Calculated properties

With HISS, we obtain for oxygen vacancy (V_O) close to the interface between amorphous Al2O3 and amorphous InGaZn4O7 (0.2 Å from interface 2 on the amorphous InGaZn4O7 side) (remark: one site in one model; the glass itself may hold the carrier; a lower structure may be missing; the same calculation in HSE06 missed its lab check) a +2/0 trap level above the valence band edge of amorphous InGaZn4O7 of 2.88 eV.